DFT results

Q: What does r²SCAN give for an O atom (bonded to 1 In, 1 Ga and 1 Zn; 3.32 Å from the defect) at interstitial H (charge -1; as a hydroxyl; nearest metals Ga at 2.3 Å, Zn at 2.5 Å, In at 2.6 Å, In at 2.8 Å and Zn at 2.8 Å) in In-Ga-Zn oxide (amorphous, 3:1:2 metal atomic ratio) (remark: not checked against measurements; a learned potential made the glass; it may ionize in a larger cell; metals trap two of the electrons, and in HSE06 such forms are almost never as stable as charge +1; without the cell's charged background, about 0.2 eV higher per unit of positive charge; with the core hole its sign may differ)?
A: The initial-state oxygen 1s core-electron binding energy minus its mean value in the film without defects is -0.20 eV and the initial-state ΔBE(O 1s) vs. the same atom without the defect is 0.08 eV.

Q: What does HSE give for Au_Si–Cr_i in elemental silicon (charge +1, spin 1, about C3v symmetry, nucleus: Si with 4 Si at 2.36 Å, 6.1 Å from the atom with the most spin, mean of 6 alike) (remark: may be spin-contaminated)?
A: The Voronoi atomic spin population ρ is -0.026 electrons, the site-projected net spin of s character (PAW sphere) is -0.002 electrons, the p-orbital spin population in the atom's PAW sphere is -0.011 electrons and the d-orbital spin population in the atom's PAW sphere is -0.001 electrons.

Task: estimate the PBEsol ΔSCF on HSE06 geometries result for an O atom (bonded to 3 Al at 1.77 to 1.99 Å; 2.5 Å from the defect's centre; 4.2 Å into the amorphous Al2O3 from the interface at the N face (000-1) of GaN) at interstitial H (charge -1; 4.2 Å into the amorphous Al2O3 from the interface at the Ga face (0001) of GaN) in a stack of GaN(0001) with an overlayer of Al2O3 (remark: atoms' shifts narrowly missed their lab check; one small model of the interface; the glass has partly ordered).
Answer: O 1s core-level shift (CLS) referenced to the same atom in the defect-free cell -0.97 eV, O 1s chemical shift due to initial-state effects, relative to the same atom in the defect-free system -0.91 eV and O 1s chemical shift due to final-state effects, relative to the same atom in the defect-free system -0.06 eV

Q: What does rev-vdW-DF2 give for Al(N(CH3)2)2Cl adsorbed on Al/Cu-terminated η2-CuAl(001) (axes b < c < a)?
A: The shortest adsorbate-surface Al-Al bond length is 2.56 Å, the nearest surface Al distance from adsorbate N is 2.01 Å, the d(Al–N) in the adsorbate is 2.00 Å, the d(C–N) in the adsorbate is 1.49 Å and the d(Al–Cl) in the adsorbate is 2.18 Å.

Task: estimate the r²SCAN+rVV10//rev-vdW-DF2 result for the H-elimination step cyclo[C(CCH2)CHCHCHCH]* → cyclo[C(CCH2)CCHCHCH]* + H* on a CoSi2(110) slab with Co/Si termination (remark: the same calculation in rev-vdW-DF2 missed its lab check).
Answer: Ea from the adsorbed reactant 0.68 eV and apparent activation energy relative to the gas-phase reactant -2.72 eV

Q: What does DD-PBE0 on HSE06 geometries give for Os on Ga's site in wurtzite GaN (P63mc) (charge +3, spin 1, about C3v symmetry, nucleus: Ga with 4 N at 1.92 to 2.08 Å, 3.29 Å from the atom with the most spin, mean of 3 alike)?
A: The ⁶⁹Ga nuclear quadrupole coupling eQV_zz/h is 42.5 MHz and the Voronoi atomic spin population ρ is 0.013 electrons.

Q: What does r²SCAN give for gallium and yttrium co-doped zinc blende AlN, 4.17 at.% Ga and 4.17 at.% Y on the cation sublattice (σ = 0, single SQS configuration, Al44Ga2Y2N48) (remark: not checked against measurements)?
A: The a-axis lattice parameter is 4.412 Å.

Task: estimate the optB88-vdW//rev-vdW-DF2 result for the reaction H2* → 2 H* on Ru/Si-terminated CsCl-type RuSi(110) precovered with 14.4 Si per nm² (surface cell area 0.97 nm²) (remark: the same calculation in rev-vdW-DF2 missed its lab check on clean surfaces' barriers; it binds differently on the clean surface).
Answer: transition-state energy relative to that on the clean surface, both referenced to the gas phase 0.98 eV